Simulation summary

HfZrO4 (Cmmm), interstitial C; DD-RSH-CAM (remark: a lower state may be missing; a further charge may be stable; this method missed its lab check); highest stable charge: 4 e; lowest stable charge: -2 e
gaseous Fe(hfac)3, hfac: hexafluoroacetylacetonato; PBE0-D3(BJ) (remark: a ground state's spin is unsure); Fe-O distance (centre to ligand): 2.014 Å; intrinsic atomic orbital charge on the central Fe: 1.85 e; Bader charge on the central Fe: 2.00 e
gas-phase dissociative electron attachment e⁻ + ZrMe4 → ZrMe3 + CH3⁻; B2GP-PLYP-D3(BJ)//ωB97X-D3(BJ) (remark: not checked against measurements); thermochemical threshold energy at 0 K: 3.23 eV
amorphous In-Ga-Zn-O (In:Ga:Zn = 2:1:1), In atom (bonded to 6 O; 3.84 Å from the defect) at an O vacancy holding one H (charge -1; as H on metal; the missing O was bonded to 2 In and 2 Zn; nearest metals Zn at 1.5 Å, Zn at 2.1 Å, In at 2.5 Å, In at 2.5 Å and In at 2.9 Å); HSE06 on r2SCAN geometries (remark: such values missed their lab check, which had only other elements; a learned potential made the glass; it may ionize in a larger cell; metals trap two of the electrons, and in HSE06 such forms are almost never as stable as charge +1; includes a lasting rearrangement of the glass); quadrupole coupling C_Q of ¹¹⁵In: 279 MHz